DFT results

We ran RPBE on Ir grain-boundary diffusion in fcc Rh along the Σ5 (210)[001] symmetric tilt boundary (remark: the same calculation in r2SCAN missed its lab check) and found that its activation enthalpy of diffusion in the [001] direction, including any defect formation enthalpy is 2.01 eV and its activation enthalpy of diffusion in the [12̄0] direction, including any defect formation enthalpy is 2.28 eV.

When diffusion of Si along the (101̄3)[12̄10] symmetric tilt GB in hcp Ru is calculated with RPBE (remark: the same calculation in r2SCAN missed its lab check), the activation enthalpy of diffusion in the [12̄10] direction, including any defect formation enthalpy is 2.89 eV, the activation enthalpy of diffusion in the [303̄2̄] direction, including any defect formation enthalpy is 4.18 eV, the minimum activation energy over directions, referenced to bulk diffusion is -1.12 eV and the activation energy of the triple product sδD_gb minus that of bulk diffusion (easiest direction) is -1.78 eV.

When interfacial diffusion of Nb at the Ru(0001)/TiN(111) coincidence interface with Ti-terminated TiN (16:13 coincidence cell, rotation angle 13.9°, TiN strained by 0.3% and 0.3%) is calculated with RPBE (remark: the same calculation in r2SCAN missed its lab check; an idealized interface), the activation enthalpy of diffusion in the [21̄1̄0] direction, including any defect formation enthalpy is 3.93 eV, the activation enthalpy of diffusion in the [011̄0] direction, including any defect formation enthalpy is 3.93 eV, the minimum activation energy over directions, referenced to bulk diffusion is -0.79 eV and the activation energy of the triple product sδD_gb minus that of bulk diffusion (easiest direction) is -0.95 eV.

When Co diffusion along the Σ13 (320)[001] symmetric tilt grain boundary in fcc Cu is calculated with r2SCAN (remark: this method missed its lab check), the activation enthalpy of diffusion in the [001] direction, including any defect formation enthalpy is 0.81 eV.

When Si diffusion along the Cu(111)/N-terminated WC-type TaN(0001) coincidence interface (4:3 coincidence cell, rotation angle 30°, TaN strained by -0.6% and -0.6%) is calculated with r2SCAN (remark: this method missed its lab check; an idealized interface), the activation enthalpy of diffusion in the [1̄01] direction, including any defect formation enthalpy is 1.23 eV, the activation enthalpy of diffusion in the [12̄1] direction, including any defect formation enthalpy is 1.23 eV, the minimum activation energy over directions, referenced to bulk diffusion is -0.58 eV and the activation energy of the triple product sδD_gb minus that of bulk diffusion (easiest direction) is -1.08 eV.

When Si self-diffusion along the Σ9 (114)[1-10] symmetric tilt grain boundary in diamond-cubic Si (charge state q = 0) is calculated with PBEsol (remark: not checked against measurements), the activation enthalpy of diffusion in the [11̄0] direction, including any defect formation enthalpy is 2.12 eV.

When Al diffusing along the Σ11 (113)[11̄0] STGB of fcc Ir is calculated with PBEsol (remark: the same calculation in r2SCAN missed its lab check), the activation enthalpy of diffusion in the [11̄0] direction, including any defect formation enthalpy is 2.89 eV, the activation enthalpy of diffusion in the [332̄] direction, including any defect formation enthalpy is 4.11 eV, the minimum activation energy over directions, referenced to bulk diffusion is -1.56 eV and the activation energy of the triple product sδD_gb minus that of bulk diffusion (easiest direction) is -1.79 eV.

We ran r2SCAN on ruthenium diffusion along the CSL heterointerface of Rh(111) and O-terminated low-quartz SiO₂(0001) (13:4 coincidence cell, rotation angle 13.9°, SiO₂ strained by -1.5% and -1.5%) (remark: this method missed its lab check; an idealized interface) and found that its activation enthalpy of diffusion in the [1̄01] direction, including any defect formation enthalpy is 2.68 eV and its activation enthalpy of diffusion in the [12̄1] direction, including any defect formation enthalpy is 2.68 eV.

We ran RPBE on N diffusion along the Σ7 (321)[-111] symmetric tilt grain boundary in bcc Mo (remark: the same calculation in r2SCAN missed its lab check) and found that its activation enthalpy of diffusion in the [1̄11] direction, including any defect formation enthalpy is 0.42 eV, its activation enthalpy of diffusion in the [14̄5] direction, including any defect formation enthalpy is 1.98 eV, its minimum activation energy over directions, referenced to bulk diffusion is -0.26 eV and its activation energy of the triple product sδD_gb minus that of bulk diffusion (easiest direction) is -1.86 eV.